Formula	Space group	System	Theory	Remark	Result
AlIn3As4	P-43m, #215	Bi on the In site (BiIn), atomically ordered alloy	HSE	-	free-to-bound emission linewidth at 300 K (hole capture in charge state 0) 0.20 eV
a-In–Ga–Zn–O with cation ratio In:Ga:Zn = 10:1:1	-	O atom (bonded to 3 In; 2.68 Å from the defect) at an O vacancy holding one H (charge -1; as H on metal; the missing O was bonded to 3 In; nearest metals In at 1.8 Å, In at 2.2 Å, In at 2.2 Å, In at 2.9 Å and In at 3.6 Å)	LAK on r²SCAN geometries	such values missed their lab check; a learned potential made the glass; it may ionize in a larger cell; metals trap two of the electrons, and in HSE06 such forms are almost never as stable as charge +1	¹⁷O quadrupolar coupling constant C_Q -2.56 MHz
bilayer of GaSe-type Ga2SSe (Se-Ga-Ga-S from the bottom) on PtSe2 sliding from AbC AbbA to AbC BccB stacking	-	site order bottom to top, uppercase = anion, coherently strained layers	rev-vdW-DF2	not checked against measurements	a-axis lattice constant 3.702 Å; change in the electrostatic potential offset (upper vacuum plateau minus lower) -87.8 mV; switchable P_2D (half the absolute change in vertical dipole per area) 0.389 pC/m
amorphous gallium-zinc oxide (2:1 Ga:Zn)	-	O atom (neighbours Zn at 1.86 Å (which has 3 O), Ga at 1.90 Å (4 O), Ga at 1.90 Å (4 O); 3.92 Å from the defect) at an O vacancy (charge +2; the missing O was bonded to 2 Ga and 1 Zn; nearest metals Ga at 2.0 Å, Ga at 2.3 Å, Zn at 2.5 Å, Ga at 3.1 Å and Ga at 3.4 Å)	r²SCAN with a full core hole	such values missed their lab check; a learned potential made the glass; includes a lasting rearrangement of the glass	ΔE_onset (O K-edge XAS, relative to the same atom without the defect) 0.04 eV; O K-edge NEXAFS centroid shift referenced to the same atom without the defect -0.19 eV